According to DFT (r2SCAN), MoCuZn2 (space group #123) has a ρ_calc of 8.936 g/cc, a mean NN distance of 2.604 Å, a cell length a of 2.632 Å, a lattice parameter c of 7.784 Å and an average Mo-site bond length (12 nearest neighbors) of 2.741 Å.
According to DFT (r2SCAN), In3PAs2 (space group #44) has a ρ_calc of 5.278 g/cc, a mean NN distance of 2.589 Å, a cell length a of 4.273 Å, a cell length b of 12.81 Å, a lattice parameter c of 6.036 Å and an average In-site bond length (4 nearest neighbors) of 2.616 Å.
At the DFT (r2SCAN) level, Mg3HgO4 (space group Imm2) shows a ρ_calc of 5.589 g/cc, a mean NN distance of 2.039 Å, a cell length a of 3.550 Å, a cell length b of 8.923 Å, a lattice parameter c of 6.332 Å and an average Hg-site bond length (5 nearest neighbors) of 2.282 Å.
At the r2SCAN+D3(BJ) level, Hf2TiSe4S2 (space group #2) shows a ρ_calc of 6.220 g/cc, a mean NN distance of 2.522 Å, a cell length a of 6.300 Å, a cell length b of 6.315 Å, a lattice parameter c of 7.072 Å and a mean separation ⟨d⟩ between selenium and its 3 closest neighbors of 2.630 Å.
According to DFT (r2SCAN), HfRh2Co (space group #123) has a ρ_calc of 12.51 g/cc, a mean NN distance of 2.711 Å, a cell length a of 4.024 Å, a lattice parameter c of 3.633 Å and an average Co-site bond length (12 nearest neighbors) of 2.756 Å.
At the DFT (r2SCAN) level, zinc-blende CdS (-1% biaxial strain in the (110) plane) shows a ρ_calc of 4.757 g/cc, a mean NN distance of 2.538 Å, a minimum first-shell coordination distance d_min of Cd of 2.538 Å, a d_max from Cd to its first coordination shell of 2.541 Å and a strain along the (110) plane normal of 1.056 %. Experiment gives unstrained CdS (cubic, F-43m) a density of 4.82 g/cm³.
According to DFT (r2SCAN), HfTa2W3 (space group #35) has a ρ_calc of 17.42 g/cc, a mean NN distance of 2.753 Å, a cell length a of 3.217 Å, a cell length b of 4.645 Å, a lattice parameter c of 13.93 Å and an average Hf-site bond length (14 nearest neighbors) of 3.080 Å.
According to DFT (r2SCAN), LiAgGa2Te4 (space group #121) has a ρ_calc of 5.274 g/cc, a mean NN distance of 2.676 Å, a cell length a of 6.063 Å, a lattice parameter c of 13.10 Å and an average Te-site bond length (4 nearest neighbors) of 2.698 Å.
At the DFT (r2SCAN) level, K2PtF4 (space group #123) shows a ρ_calc of 4.556 g/cc, a mean NN distance of 2.212 Å, a lattice parameter c of 3.489 Å and an average F-site bond length (first coordination sphere) of 1.993 Å.
According to DFT (r2SCAN), Nb5Al3 (space group Cmmm) has a ρ_calc of 6.621 g/cc, a mean NN distance of 2.811 Å, a cell length a of 8.623 Å, a cell length b of 8.774 Å, a lattice parameter c of 3.616 Å and an average Al-site bond length (12 nearest neighbors) of 2.908 Å.
At the r2SCAN+rVV10 level, SnHgSe2 (space group #186) shows a ρ_calc of 6.792 g/cc, a mean NN distance of 2.705 Å, a cell length a of 4.151 Å, a lattice parameter c of 15.64 Å and an average Hg-site bond length (4 nearest neighbors) of 2.665 Å.
At the hybrid DFT (HSE06) level, K2Na2PbO4 (space group #12) shows a ρ_calc of 4.315 g/cc, a mean NN distance of 2.284 Å, a cell length a of 12.49 Å, a cell length b of 3.540 Å, a lattice parameter c of 8.697 Å and a β (conventional cell) of 127.7 deg.
At the DFT (r2SCAN) level, HfAu6Ga (space group #123) shows a ρ_calc of 16.60 g/cc, a mean NN distance of 2.876 Å, a cell length a of 6.171 Å, a lattice parameter c of 3.758 Å and an average Au-site bond length (12 nearest neighbors) of 2.948 Å.
According to DFT (r2SCAN), Ca3Cd2P4 (space group #12) has a ρ_calc of 3.874 g/cc, a mean NN distance of 2.628 Å, a cell length a of 15.36 Å, a cell length b of 4.234 Å, a lattice parameter c of 6.713 Å and a β (conventional cell) of 112.9 deg.
According to r2SCAN+D3(BJ), In2SeS5 (space group P1) has a ρ_calc of 3.790 g/cc, a mean NN distance of 2.282 Å, a cell length a of 3.956 Å, a cell length b of 6.690 Å, a lattice parameter c of 8.666 Å and a mean separation ⟨d⟩ between selenium and its 2 closest neighbors of 2.242 Å.
According to DFT (r2SCAN), Ag2CuPbTe4 (space group #121) has a ρ_calc of 6.527 g/cc, a mean NN distance of 2.652 Å, a cell length a of 6.256 Å, a lattice parameter c of 12.96 Å and an average Cu-site bond length (4 nearest neighbors) of 2.556 Å.
According to DFT (r2SCAN), In3AlN2As2 (space group #160) has a ρ_calc of 5.645 g/cc, a mean NN distance of 2.265 Å, a cell length a of 3.824 Å, a lattice parameter c of 38.28 Å and an average N-site bond length (4 nearest neighbors) of 2.254 Å.
At the DFT-PBEsol level, Sn6STe5 (space group #12) shows a ρ_calc of 6.435 g/cc, a mean NN distance of 3.048 Å, a cell length a of 22.73 Å, a cell length b of 4.388 Å, a lattice parameter c of 7.582 Å and a β (conventional cell) of 109.4 deg.
According to HSE06+D3, Sr2SI2 (space group #166) has a ρ_calc of 4.078 g/cc, a mean NN distance of 3.140 Å, a cell length a of 4.477 Å, a lattice parameter c of 32.46 Å and an average I-site bond length (3 nearest neighbors) of 3.232 Å.
According to DFT-PBEsol, Er2Ni2Sn (space group #71) (remark: not the ground state) has a ρ_calc of 9.947 g/cc, a mean NN distance of 2.625 Å, a cell length a of 4.251 Å, a cell length b of 5.466 Å, a lattice parameter c of 8.198 Å and an average Er-site bond length (15 nearest neighbors) of 3.197 Å.
According to DFT (r2SCAN), Nb3In (space group #65) has a ρ_calc of 8.656 g/cc, a mean NN distance of 2.883 Å, a cell length a of 3.490 Å, a cell length b of 4.590 Å, a lattice parameter c of 9.424 Å and a minimum In–neighbor distance d_min of 2.883 Å.
At the DFT (r2SCAN) level, Be2Zn2SeTe3 (space group Cm) shows a ρ_calc of 5.282 g/cc, a mean NN distance of 2.407 Å, a cell length a of 13.43 Å, a cell length b of 4.083 Å, a lattice parameter c of 7.100 Å and a β (conventional cell) of 99.57 deg.
At the DFT-PBEsol level, ZrAg5O3 (space group #157) shows a ρ_calc of 8.470 g/cc, a mean NN distance of 2.226 Å, a cell length a of 5.321 Å, a lattice parameter c of 5.426 Å and an average Ag-site bond length (3 nearest neighbors) of 2.465 Å.
At the DFT (r2SCAN) level, SrCa2LaRu (space group #123) shows a ρ_calc of 3.737 g/cc, a mean NN distance of 3.008 Å, a cell length a of 5.898 Å, a lattice parameter c of 5.209 Å and an average Ru-site bond length (6 nearest neighbors) of 2.834 Å.